Simulation summary

## Lu₃FeO₆ (Cmc2₁)
TASK results
total magnetic moment per atom: 0.50 Bohr magnetons per atom

## VNi2Ge (I4/mmm)
OFR2 results
total magnetic moment per atom: 0.25 Bohr magnetons per atom

## Co₄STe₃ (P4mm)
HSE06 results
theoretical band gap Eg: 0.00 eV

## CsOsBr₆ (R-3m), external pressure of 4 GPa
PBEsol results
remark: doubtful: a missing or small moment may come from starting with too little spin, or none
maximum local spin moment: 0.569 μB

## C₁₂H₈Br₂AgN₄ (P-1)
vdW-DF-cx results
remark: doubtful: a missing or small moment may come from starting with too little spin, or none
average DOS within approximately ±0.4 eV of the Fermi level: 0.104 states/eV per atom

## HgTa2O6 (P42/mnm)
r2SCAN results
bulk modulus B: 200 GPa

## Ba₂Ag₂ZnO₂Te₂ (I4/mmm)
WC results
theoretical band gap Eg: 0.00 eV

## Pb₂STe (Fddd), I-4m2 ordering
WC results
relative energy vs. I41/amd ordering: 0.000 meV atom⁻¹